Relaxed structures from a DFT study of these cases:
- an O vacancy with 2 N in place of 2 O beside it near the interface of Al2O3 on GaN(0001)
- an O vacancy near the interface of Al2O3 on GaN(0001)

They can include metastable forms and reference structures, such as a clean host or a free molecule. Learned potentials proposed many of the starting structures, and made any amorphous part.

A periodic cell (Al52Ga75H4N77O76, charge +3, net moment 1 μB), relaxed in r2SCAN:
284
Lattice="11.4785 0 0 -0.4415 11.47 0 -0.3313 -0.3754 23.6772" pbc="T T T"
N 7.857 5.498 0.04
N 0.793 10.087 0.042
N 8.733 2.459 0.11
N 2.524 4.004 0.096
N 10.95 4.789 0.13
N 6.535 0.171 0.233
N 0.333 1.688 0.189
N 4.751 6.262 0.167
N 6.96 8.552 0.155
N 3.903 9.361 0.196
N 1.684 7.06 0.255
N 10.042 7.833 0.295
N 9.151 10.888 0.291
Ga 5.155 1.485 0.67
Ga 2.154 2.191 0.701
Ga 7.349 3.739 0.669
Ga 2.541 10.625 0.743
Ga 8.296 0.734 0.845
Ga 10.47 3.009 0.759
Ga 4.31 4.47 0.753
Ga 1.219 5.244 0.804
Ga 9.571 6.007 0.8
Ga 6.551 6.752 0.771
Ga 3.48 7.569 0.816
Ga 0.34 8.356 0.83
Ga 5.666 9.827 0.826
Ga 10.964 11.337 0.792
Ga 8.68 9.084 0.882
N 5.184 1.439 2.665
N 2.112 2.197 2.675
N 10.501 2.968 2.716
N 7.393 3.726 2.675
N 4.308 4.487 2.719
N 6.526 6.782 2.736
N 2.541 10.616 2.712
N 10.954 11.371 2.737
N 8.286 0.689 2.776
N 1.228 5.26 2.75
N 9.608 6.011 2.753
N 3.437 7.555 2.76
N 0.355 8.324 2.771
N 8.721 9.087 2.808
N 5.646 9.849 2.767
Ga 3.433 0.929 3.339
Ga 5.643 3.208 3.334
Ga 6.509 0.18 3.363
Ga 0.354 1.692 3.353
Ga 8.729 2.48 3.364
Ga 2.55 3.967 3.358
Ga 10.94 4.742 3.38
Ga 7.841 5.491 3.36
Ga 4.763 6.266 3.364
Ga 1.674 7.038 3.397
Ga 10.058 7.797 3.383
Ga 6.958 8.56 3.403
Ga 3.869 9.348 3.373
Ga 0.795 10.107 3.396
Ga 9.182 10.879 3.39
N 6.516 0.172 5.313
N 3.423 0.928 5.3
N 0.348 1.686 5.312
N 8.74 2.464 5.321
N 5.642 3.216 5.299
N 2.542 3.974 5.322
N 10.938 4.74 5.335
N 7.844 5.508 5.314
N 4.755 6.281 5.327
N 10.057 7.798 5.334
N 6.964 8.575 5.348
N 3.862 9.343 5.334
N 0.781 10.101 5.341
N 9.185 10.872 5.338
N 1.664 7.034 5.355
Ga 8.288 0.674 5.947
Ga 5.183 1.438 5.943
Ga 4.313 4.489 5.931
Ga 5.635 9.861 5.947
Ga 11.387 -0.086 5.985
Ga 2.101 2.193 5.969
Ga 10.508 2.954 5.971
Ga 7.406 3.729 5.951
Ga 1.218 5.244 5.974
Ga 9.606 6.017 5.959
Ga 6.528 6.787 5.952
Ga 3.429 7.557 5.96
Ga 0.332 8.321 5.971
Ga 8.742 9.087 5.966
Ga 2.537 10.627 5.964
N -0.074 -0.099 7.942
N 8.297 0.655 7.895
N 5.175 1.431 7.893
N 2.099 2.192 7.932
N 10.525 2.937 7.931
N 7.418 3.726 7.905
N 4.316 4.496 7.89
N 9.601 6.01 7.911
N 6.536 6.8 7.909
N 3.421 7.558 7.949
N 0.328 8.313 7.927
N 8.756 9.082 7.917
N 5.635 9.865 7.898
N 2.526 10.626 7.92
N 1.208 5.234 7.951
Ga 6.526 0.186 8.531
Ga 8.749 2.429 8.52
Ga 5.645 3.206 8.496
Ga 2.567 3.961 8.542
Ga 4.784 6.27 8.484
Ga 1.623 7.031 8.51
Ga 6.98 8.604 8.514
Ga 3.869 9.387 8.499
Ga 3.42 0.928 8.579
Ga 0.356 1.66 8.626
Ga 10.891 4.73 8.567
Ga 7.845 5.515 8.556
Ga 10.049 7.778 8.573
Ga 0.781 10.079 8.602
Ga 9.196 10.87 8.564
N 5.647 3.221 10.432
N 6.509 0.211 10.473
N 3.403 0.921 10.541
N 8.761 2.423 10.454
N 2.603 3.967 10.513
N 10.862 4.733 10.542
N 7.799 5.526 10.528
N 4.77 6.312 10.493
N 1.64 7.012 10.534
N 10.051 7.743 10.526
N 6.987 8.648 10.451
N 3.847 9.376 10.489
N 9.224 10.878 10.508
N 0.368 1.633 10.633
N 0.796 10.017 10.567
Ga 3.413 7.579 10.726
Ga 7.427 3.694 11.002
Ga 1.206 5.188 10.994
Ga 5.175 1.462 11.119
Ga 10.486 2.915 11.125
Ga 4.382 4.505 11.062
Ga 6.53 6.874 11.107
Ga 8.776 9.111 11.085
Ga 5.649 9.907 11.06
Ga 8.292 0.65 11.17
Ga 2.132 2.207 11.235
Ga 0.3 8.256 11.23
Ga 2.513 10.621 11.212
Ga 9.529 6.014 11.271
Ga -0.517 11.278 11.288
H 8.315 0.576 12.705
O 7.436 3.291 12.826
O 1.043 5.045 12.821
O 4.891 4.602 12.893
O 6.565 7.46 12.867
O 9.078 8.992 12.914
O 5.285 10.003 12.866
O 4.966 1.711 12.956
O 1.906 2.523 13.09
O 10.442 2.978 13.07
O 9.021 6.143 13.127
O 0.199 7.906 13.126
O -0.26 10.757 13.089
O 2.539 10.855 13.081
Al 5.81 3.136 13.601
Al 8.186 7.698 13.685
Al 0.502 3.619 13.799
Al 8.819 2.874 13.874
Al 0.763 6.422 13.893
Al 4.155 11.054 13.919
Al 5.473 8.561 13.95
Al 10.572 9.245 14.06
Al 4.108 5.475 14.235
Al 1.129 11.159 14.281
Al 2.78 2.464 14.652
N 2.471 6.277 14.678
O 8.683 1.336 14.767
O -0.306 5.241 14.82
Al 9.32 5.735 14.922
N 5.114 6.878 14.873
O 7.039 8.699 14.896
O 4.234 9.47 14.959
O 5.617 0.421 15.082
O 3.976 3.835 15.061
O 9.642 7.629 15.095
O 0.459 0.815 15.195
O 3.139 0.793 15.178
O 6.582 2.976 15.216
O 8.947 4.011 15.163
O 0.714 9.657 15.213
O 9.475 10.261 15.228
Al 10.178 0.511 15.387
O 1.303 3.197 15.407
Al 7.078 1.171 15.644
O 7.508 5.949 15.623
Al 8.029 9.677 16.026
Al 6.56 7.35 16.173
Al 7.444 4.219 16.288
Al 4.565 0.849 16.527
Al -0.187 5.041 16.633
Al 2.363 6.518 16.561
O 7.321 11.129 16.631
Al 0.599 1.981 16.687
Al 4.041 9.194 16.661
Al 4.345 4.007 16.828
O 2.55 8.249 16.819
O 10.329 1.415 16.877
O 9.698 5.811 16.935
O 0.699 6.47 16.949
Al 0.962 9.174 16.888
Al 9.652 7.595 17.048
O 7.985 8.257 17.106
O 6.184 1.477 17.243
O 3.816 2.383 17.24
O 5.292 8.038 17.309
O 5.933 4.559 17.39
O 10.759 8.934 17.423
O -0.064 3.541 17.532
O 3.218 5.258 17.453
O 3.983 10.775 17.473
O 8.496 3.814 17.761
Al 7.169 0.409 18.142
O 1.542 1.408 18.123
Al 9.582 2.477 18.055
O 1.555 9.881 18.473
Al 9.052 5.357 18.697
O 8.505 1.234 18.82
Al 3.258 2.316 18.941
O 9.709 7.221 18.975
Al 5.06 7.686 19.056
Al 10.273 9.332 19.117
Al 1.537 -0.008 19.229
Al 5.891 4.653 19.242
O 2.119 3.691 19.337
O 5.908 10.811 19.271
O -0.626 11.041 19.309
Al 0.304 3.494 19.423
Al 2.919 5.332 19.408
O 4.643 6.025 19.443
O 3.74 8.826 19.404
O 8.68 10.137 19.353
Al 4.096 10.666 19.381
O 10.591 2.2 19.532
O 10.694 4.968 19.458
O 1.674 6.658 19.468
O 3.396 0.616 19.609
O 4.778 3.282 19.642
Al 9.875 0.52 19.708
O 7.542 5.214 19.71
Al 1.937 8.461 19.653
Al -0.195 6.676 19.815
O 6.493 8.103 19.919
Al 7.114 9.694 19.872
O 0.109 8.517 20.072
O 1.578 -0.272 21.146
O 6.718 2.086 21.338
O 0.539 3.646 21.327
O 3.039 5.137 21.315
O 3.975 10.625 21.332
O 9.324 0.633 21.434
Al 5.223 2.935 21.539
O 5.803 4.767 21.509
O 2.036 8.659 21.473
O 3.402 2.293 21.566
O 8.959 3.859 21.587
Al 7.605 5.133 21.645
O 10.781 6.33 21.559
O 7.24 9.755 21.641
Al 3.164 0.464 21.681
O 8.016 6.924 21.727
O 4.828 7.649 21.745
O 10.025 9.268 21.746
Al 0.471 9.596 21.766
Al 8.337 2.135 21.89
Al 2.233 3.646 21.885
Al 10.601 4.532 21.92
Al 6.627 8.07 21.884
Al 4.479 5.901 21.974
Al 3.66 9.006 22.016
Al 9.624 7.532 22.143
Al 8.761 10.478 22.147
H -0.018 1.29 22.845
H 6.237 -0.235 22.888
H 1.348 6.709 22.911
N 3.09 0.509 23.659
N 5.257 2.866 23.652

A periodic cell (Al52Ga75H4N77O76, charge +4), relaxed in r2SCAN:
284
Lattice="11.4785 0 0 -0.4415 11.47 0 -0.3313 -0.3754 23.6772" pbc="T T T"
N 3.422 0.89 0.017
N 5.587 3.242 0.004
N 8.729 2.457 0.146
N 2.525 4.017 0.121
N 10.941 4.802 0.118
N 7.841 5.505 0.071
N 0.792 10.106 0.116
N 6.529 0.169 0.249
N 0.332 1.698 0.213
N 4.733 6.277 0.206
N 6.946 8.554 0.159
N 3.873 9.35 0.197
N 1.664 7.069 0.281
N 10.03 7.846 0.323
N 9.146 10.898 0.305
Ga 5.162 1.485 0.713
Ga 2.15 2.204 0.737
Ga 7.35 3.74 0.721
Ga 10.472 3.025 0.782
Ga 4.308 4.474 0.792
Ga 1.205 5.25 0.825
Ga 9.572 6.009 0.823
Ga 6.54 6.758 0.81
Ga 5.646 9.825 0.833
Ga 2.549 10.632 0.799
Ga 10.952 11.36 0.843
Ga 8.288 0.732 0.881
Ga 3.456 7.568 0.863
Ga 0.329 8.358 0.879
Ga 8.667 9.093 0.911
N 5.188 1.444 2.69
N 2.112 2.205 2.7
N 10.505 2.979 2.733
N 7.397 3.732 2.705
N 4.311 4.492 2.747
N 2.547 10.621 2.747
N 8.288 0.692 2.802
N 1.224 5.266 2.769
N 9.611 6.016 2.769
N 6.528 6.787 2.761
N 3.433 7.56 2.793
N 0.35 8.33 2.807
N 8.718 9.091 2.828
N 5.642 9.849 2.771
N 10.953 11.381 2.772
Ga 6.509 0.178 3.373
Ga 3.433 0.94 3.358
Ga 0.351 1.706 3.376
Ga 8.736 2.487 3.381
Ga 5.644 3.216 3.354
Ga 2.548 3.979 3.375
Ga 10.939 4.752 3.401
Ga 7.846 5.503 3.381
Ga 4.763 6.273 3.385
Ga 1.67 7.042 3.421
Ga 10.051 7.8 3.408
Ga 6.954 8.569 3.419
Ga 3.872 9.352 3.396
Ga 0.794 10.115 3.42
Ga 9.18 10.882 3.412
N 6.529 0.167 5.324
N 3.429 0.93 5.317
N 0.353 1.694 5.339
N 8.76 2.469 5.343
N 5.654 3.219 5.32
N 2.55 3.98 5.342
N 7.866 5.516 5.339
N 10.95 4.747 5.362
N 4.768 6.284 5.35
N 1.675 7.038 5.38
N 10.065 7.794 5.363
N 6.976 8.576 5.365
N 3.876 9.344 5.355
N 0.792 10.104 5.365
N 9.199 10.867 5.358
Ga 8.305 0.673 5.936
Ga 5.196 1.431 5.93
Ga 7.425 3.734 5.944
Ga 4.323 4.491 5.932
Ga -0.08 -0.085 5.99
Ga 2.112 2.195 5.968
Ga 10.525 2.967 5.992
Ga 1.23 5.25 5.984
Ga 9.627 6.014 5.991
Ga 6.546 6.787 5.956
Ga 3.444 7.558 5.968
Ga 0.343 8.32 5.978
Ga 8.754 9.083 5.976
Ga 5.651 9.856 5.954
Ga 2.553 10.624 5.966
N 8.325 0.657 7.887
N 5.192 1.415 7.882
N 2.112 2.192 7.942
N 7.441 3.734 7.902
N 4.33 4.496 7.905
N 6.563 6.794 7.92
N 0.346 8.311 7.939
N 8.776 9.076 7.938
N 5.659 9.854 7.915
N 2.551 10.62 7.93
N -0.057 -0.1 7.958
N 10.554 2.963 7.981
N 1.234 5.247 7.973
N 9.642 6.003 7.972
N 3.446 7.559 7.969
Ga 5.668 3.192 8.438
Ga 6.557 0.181 8.494
Ga 8.762 2.433 8.494
Ga 2.572 3.965 8.526
Ga 4.81 6.274 8.475
Ga 1.649 7.044 8.519
Ga 7.002 8.592 8.516
Ga 3.891 9.382 8.504
Ga 3.434 0.926 8.551
Ga 0.373 1.657 8.618
Ga 10.955 4.748 8.626
Ga 7.868 5.514 8.558
Ga 10.076 7.788 8.592
Ga 0.806 10.075 8.585
Ga 9.208 10.869 8.554
N 6.555 0.203 10.436
N 8.769 2.429 10.428
N 5.678 3.173 10.373
N 3.412 0.925 10.53
N 2.619 3.958 10.513
N 7.833 5.518 10.549
N 4.809 6.294 10.499
N 1.677 7.04 10.536
N 7.009 8.625 10.469
N 3.883 9.373 10.525
N 9.231 10.874 10.51
N 10.084 7.756 10.565
N 0.834 10.009 10.551
N 0.376 1.625 10.657
N 10.991 4.757 10.718
Ga 3.459 7.568 10.762
Ga 4.427 4.463 10.937
Ga 5.205 1.424 11.035
Ga 7.429 3.682 10.957
Ga 5.691 9.913 11.012
Ga 10.479 2.912 11.088
Ga 1.36 5.244 11.115
Ga 6.555 6.864 11.133
Ga 8.786 9.11 11.09
Ga 8.318 0.659 11.158
Ga 2.136 2.211 11.191
Ga 2.534 10.625 11.194
Ga -0.501 11.246 11.238
Ga 9.566 6.021 11.272
Ga 0.34 8.261 11.255
H 8.318 0.6 12.704
O 7.315 3.237 12.775
O 4.792 4.34 12.795
O 5.399 10.106 12.847
O 5.03 1.497 12.92
O 6.584 7.46 12.926
O 9.016 9.014 12.94
O 10.202 2.815 12.994
O 2.059 5.545 12.976
O -0.198 10.583 12.996
O 1.853 2.625 13.111
O 9.017 6.147 13.121
O 2.57 10.944 13.09
O 0.216 7.829 13.195
Al 5.736 3.014 13.556
Al 8.191 7.671 13.717
Al 8.637 2.879 13.849
Al 3.623 5.186 13.753
Al 4.248 11.177 13.778
Al 0.229 2.873 13.912
Al 0.809 6.339 13.934
N 4.344 7.054 13.88
Al 5.486 8.661 13.874
Al 10.535 9.24 14.026
Al 1.089 11.235 14.181
O -0.242 4.882 14.298
O 0.167 1.122 14.512
Al 2.652 2.482 14.718
Al 9.571 5.651 14.769
O 8.532 1.419 14.881
O 3.783 3.813 15.023
N 3.871 6.59 14.959
O 9.582 7.701 15.035
O 6.944 8.638 15.019
O 4.315 9.537 14.962
O 8.776 4.106 15.069
O 5.38 0.559 15.154
O 6.447 3.027 15.219
O 9.473 10.386 15.208
Al 10.113 0.65 15.267
O 2.789 0.851 15.33
O 0.668 9.893 15.28
O 1.168 3.192 15.532
Al 6.904 1.229 15.701
O 1.319 6.222 15.659
O 7.413 6.063 15.95
Al 8.04 9.766 15.972
Al 0.265 4.836 16.2
Al 7.37 4.303 16.291
O 10.293 5.831 16.457
Al 2.788 6.651 16.477
Al 6.782 7.551 16.512
Al 4.398 0.875 16.62
Al 4.058 9.262 16.645
O 7.151 11.115 16.576
O 10.493 1.565 16.757
Al 4.295 4.002 16.783
O 2.517 8.333 16.841
Al 9.717 7.465 16.945
Al 0.995 9.328 16.89
Al 0.682 2.183 16.997
O 8.162 8.445 17.17
O 6.082 1.49 17.316
O 3.718 2.424 17.304
O 5.254 8.014 17.322
O 5.873 4.475 17.43
O 3.178 5.259 17.447
O 10.855 8.784 17.383
O 3.925 10.784 17.524
O 0.173 3.775 17.645
O 8.597 3.914 17.687
Al 9.535 2.462 17.981
Al 7.086 0.375 18.133
O 1.555 1.459 18.3
O 1.502 9.928 18.525
O 8.515 1.181 18.662
O 9.643 6.872 18.722
Al 8.994 5.193 18.912
Al 10.338 9.456 18.99
Al 3.316 2.349 19.093
Al 5.001 7.678 19.139
O -0.622 11.127 19.244
Al 1.561 0.02 19.344
Al 5.824 4.62 19.282
O 1.549 6.629 19.3
O 8.714 10.131 19.327
O 5.899 10.759 19.285
O 10.557 2.222 19.423
O 2.145 3.707 19.435
Al 2.861 5.356 19.435
O 4.59 6.005 19.426
O 3.659 8.797 19.411
Al 0.314 3.503 19.514
Al 4.073 10.636 19.451
Al 1.815 8.444 19.636
Al 9.845 0.543 19.695
O 3.411 0.605 19.657
O 4.8 3.238 19.717
O 10.601 4.854 19.703
O 7.465 5.109 19.784
Al -0.312 6.628 19.795
O 6.502 8.077 19.87
O -0.04 8.433 19.937
Al 7.151 9.66 19.864
O 1.547 -0.25 21.201
O 2.969 5.21 21.338
O 9.301 0.643 21.402
O 6.712 2.061 21.358
O 0.525 3.575 21.379
O 1.927 8.65 21.442
O 3.927 10.583 21.356
O 3.385 2.298 21.577
Al 5.234 2.924 21.64
O 8.918 3.85 21.624
O 5.745 4.772 21.566
O 10.769 6.373 21.567
O 7.283 9.723 21.62
O 8.018 6.92 21.716
O 4.803 7.648 21.701
Al 3.161 0.468 21.761
Al 7.556 5.118 21.753
O 10.069 9.3 21.782
Al 2.223 3.663 21.925
Al 10.578 4.539 21.897
Al 6.622 8.063 21.92
Al 0.447 9.651 21.905
Al 8.314 2.136 21.954
Al 4.435 5.906 22.039
Al 3.585 8.968 22.03
Al 9.621 7.556 22.187
Al 8.772 10.493 22.172
H 6.235 -0.223 22.904
H -0.012 1.306 22.869
H 1.323 6.72 22.938

A periodic cell (Al52Ga75H4N77O76, charge +4), relaxed in r2SCAN:
284
Lattice="11.4785 0 0 -0.4415 11.47 0 -0.3313 -0.3754 23.6772" pbc="T T T"
N 3.424 0.877 0.012
N 5.59 3.231 0.004
N 8.732 2.449 0.14
N 2.525 4.002 0.117
N 10.946 4.785 0.126
N 7.846 5.491 0.062
N 0.798 10.086 0.08
N 0.336 1.683 0.214
N 4.737 6.264 0.189
N 6.952 8.544 0.157
N 3.888 9.344 0.191
N 6.535 0.161 0.251
N 1.671 7.056 0.278
N 10.036 7.83 0.318
N 9.154 10.881 0.313
Ga 5.163 1.476 0.708
Ga 2.154 2.191 0.734
Ga 7.351 3.729 0.712
Ga 10.473 3.008 0.782
Ga 4.311 4.463 0.783
Ga 1.211 5.237 0.825
Ga 9.572 5.996 0.82
Ga 6.544 6.745 0.798
Ga 3.465 7.56 0.85
Ga 5.656 9.817 0.834
Ga 2.548 10.617 0.782
Ga 10.964 11.339 0.83
Ga 8.295 0.723 0.877
Ga 0.334 8.348 0.866
Ga 8.673 9.077 0.909
N 5.188 1.435 2.693
N 2.114 2.196 2.701
N 10.505 2.969 2.737
N 7.397 3.725 2.705
N 4.309 4.485 2.744
N 2.545 10.61 2.738
N 8.29 0.683 2.802
N 1.225 5.257 2.771
N 9.61 6.007 2.771
N 6.527 6.779 2.756
N 3.434 7.552 2.787
N 0.351 8.321 2.801
N 8.719 9.079 2.829
N 5.644 9.841 2.775
N 10.957 11.368 2.767
Ga 6.509 0.17 3.373
Ga 3.433 0.927 3.354
Ga 0.352 1.694 3.37
Ga 8.733 2.479 3.378
Ga 5.642 3.209 3.351
Ga 2.549 3.971 3.375
Ga 10.939 4.743 3.4
Ga 7.843 5.496 3.378
Ga 4.762 6.266 3.381
Ga 1.67 7.035 3.417
Ga 10.053 7.792 3.408
Ga 6.954 8.559 3.417
Ga 3.871 9.344 3.391
Ga 0.796 10.103 3.417
Ga 9.182 10.871 3.406
N 6.525 0.161 5.33
N 3.426 0.919 5.32
N 0.35 1.686 5.337
N 8.754 2.464 5.344
N 5.649 3.216 5.325
N 2.547 3.976 5.349
N 7.857 5.514 5.341
N 10.945 4.743 5.366
N 4.763 6.28 5.351
N 1.668 7.031 5.382
N 10.061 7.792 5.37
N 6.97 8.572 5.369
N 3.87 9.338 5.356
N 0.789 10.093 5.368
N 9.194 10.861 5.358
Ga 8.303 0.668 5.935
Ga 5.192 1.427 5.928
Ga 7.422 3.732 5.945
Ga 4.32 4.49 5.936
Ga -0.084 -0.094 5.985
Ga 2.109 2.188 5.964
Ga 10.521 2.96 5.985
Ga 1.224 5.245 5.989
Ga 9.618 6.011 5.989
Ga 6.538 6.786 5.961
Ga 3.436 7.553 5.967
Ga 0.34 8.313 5.989
Ga 8.746 9.079 5.981
Ga 5.643 9.849 5.957
Ga 2.547 10.614 5.974
N 8.319 0.657 7.892
N 5.186 1.419 7.887
N 2.11 2.186 7.94
N 7.441 3.738 7.911
N 4.324 4.5 7.918
N 6.546 6.803 7.932
N 5.642 9.85 7.925
N 2.539 10.608 7.947
N -0.064 -0.106 7.953
N 10.548 2.958 7.973
N 1.222 5.243 7.994
N 9.622 6.003 7.972
N 3.429 7.555 7.967
N 0.339 8.304 7.963
N 8.76 9.076 7.95
Ga 5.668 3.198 8.435
Ga 6.549 0.178 8.488
Ga 3.429 0.918 8.548
Ga 8.761 2.432 8.496
Ga 2.567 3.955 8.527
Ga 4.791 6.288 8.488
Ga 1.649 7.039 8.54
Ga 6.986 8.597 8.539
Ga 3.877 9.363 8.522
Ga 0.368 1.652 8.608
Ga 10.927 4.744 8.617
Ga 7.848 5.526 8.569
Ga 10.058 7.784 8.595
Ga 0.787 10.075 8.603
Ga 9.205 10.87 8.558
N 6.545 0.213 10.432
N 8.778 2.433 10.438
N 5.69 3.193 10.38
N 3.418 0.913 10.531
N 2.613 3.948 10.529
N 4.788 6.31 10.514
N 6.982 8.646 10.507
N 3.863 9.353 10.543
N 9.233 10.884 10.515
N 0.379 1.622 10.627
N 7.795 5.547 10.564
N 1.664 7.021 10.594
N 10.053 7.756 10.566
N 0.798 10.014 10.586
N 10.937 4.756 10.714
Ga 4.428 4.476 10.916
Ga 3.438 7.559 10.882
Ga 5.206 1.447 11
Ga 7.449 3.7 10.96
Ga 5.651 9.941 11.042
Ga 10.494 2.891 11.095
Ga 1.298 5.216 11.063
Ga 8.774 9.127 11.092
Ga 8.31 0.66 11.153
Ga 2.132 2.18 11.207
Ga 6.513 6.893 11.177
Ga 0.307 8.256 11.25
Ga 2.52 10.608 11.187
Ga 9.518 6.044 11.309
Ga -0.51 11.277 11.279
H 8.317 0.604 12.691
O 7.421 3.267 12.787
O 4.843 4.44 12.795
O 5.022 1.63 12.9
O 8.988 9.053 12.947
O 5.31 10.274 12.87
O 10.421 2.912 13.046
O 6.411 7.557 12.993
O 1.817 2.488 13.1
O 1.689 5.055 13.08
O 8.86 6.201 13.129
O -0.275 10.782 13.117
O 2.55 10.92 13.056
O 0.153 7.917 13.158
Al 5.824 3.099 13.536
Al 4.597 0.028 13.706
Al 0.454 3.675 13.667
Al 3.496 5.014 13.693
Al 8.124 7.736 13.729
Al 8.799 2.901 13.837
N 2.917 6.885 13.882
Al 5.606 8.902 13.908
Al 10.53 9.257 14.035
Al 0.898 6.574 14.059
O -0.382 5.194 14.338
Al 1.149 11.143 14.259
Al 2.515 2.396 14.742
O 8.658 1.389 14.771
Al 9.413 5.764 14.841
N 3.643 6.538 14.878
O 3.669 3.78 14.994
O 7.037 8.731 15.028
O 4.332 9.106 15.023
O 5.611 0.346 15.103
O 3.17 0.804 15.124
O 8.806 4.103 15.08
O 9.585 7.708 15.061
O 0.555 0.882 15.233
O 6.452 2.999 15.203
O 0.776 9.689 15.23
O 9.55 10.356 15.242
Al 10.227 0.617 15.317
O 1.054 3.333 15.387
Al 7.052 1.179 15.648
O 7.433 6.067 15.819
O 1.137 6.256 15.859
Al 8.138 9.771 16.055
Al 0.091 4.841 16.248
Al 7.377 4.287 16.271
Al 4.549 0.825 16.527
Al 2.684 6.578 16.546
Al 6.787 7.536 16.465
O 10.108 5.811 16.61
O 7.33 11.167 16.638
Al 4.303 3.973 16.727
Al 4.078 9.149 16.707
O 10.295 1.536 16.816
Al 0.55 2.015 16.801
O 2.53 8.261 16.95
Al 1.02 9.276 16.904
Al 9.728 7.501 17.011
O 6.157 1.474 17.239
O 3.774 2.363 17.208
O 8.15 8.404 17.2
O 5.876 4.493 17.373
O 5.298 7.923 17.353
O 10.859 8.816 17.418
O 3.196 5.194 17.457
O 3.982 10.745 17.461
O 0.074 3.639 17.572
O 8.546 3.922 17.704
O 1.535 1.408 18.141
Al 9.52 2.506 18.058
Al 7.139 0.413 18.155
O 1.537 9.925 18.514
O 8.478 1.257 18.808
O 9.66 6.986 18.825
Al 9.019 5.262 18.854
Al 3.311 2.324 18.968
Al 10.336 9.432 19.053
Al 5.842 4.603 19.24
Al 5.039 7.649 19.164
Al 1.563 0.031 19.282
O 1.587 6.617 19.299
O 8.709 10.145 19.325
O 5.907 10.779 19.265
O -0.617 11.11 19.267
Al 0.321 3.484 19.448
O 2.14 3.661 19.372
Al 2.885 5.306 19.422
O 4.607 5.982 19.434
O 3.711 8.8 19.387
Al 4.082 10.646 19.413
O 10.576 2.21 19.476
O 3.405 0.613 19.595
O 10.643 4.881 19.592
Al 1.876 8.439 19.62
Al 9.858 0.547 19.718
O 4.79 3.227 19.655
O 7.479 5.138 19.752
Al -0.266 6.63 19.815
O 6.526 8.09 19.896
Al 7.146 9.684 19.876
O 0.028 8.453 19.985
O 1.57 -0.265 21.168
O 0.539 3.599 21.345
O 2.987 5.166 21.318
O 3.937 10.595 21.329
O 9.323 0.631 21.433
O 6.714 2.056 21.356
O 1.982 8.633 21.432
O 5.757 4.746 21.549
O 3.404 2.283 21.586
Al 5.23 2.909 21.619
O 8.935 3.844 21.604
O 10.773 6.34 21.564
O 7.276 9.736 21.633
Al 3.16 0.461 21.748
Al 7.566 5.108 21.724
O 8.021 6.906 21.721
O 4.816 7.635 21.69
O 10.057 9.276 21.76
Al 0.466 9.617 21.844
Al 8.323 2.125 21.941
Al 2.228 3.638 21.918
Al 10.593 4.516 21.912
Al 6.635 8.06 21.912
Al 4.447 5.887 22.015
Al 3.618 8.975 22.023
Al 9.624 7.533 22.179
Al 8.779 10.479 22.18
H 6.241 -0.231 22.907
H -0.011 1.29 22.87
H 1.332 6.704 22.935
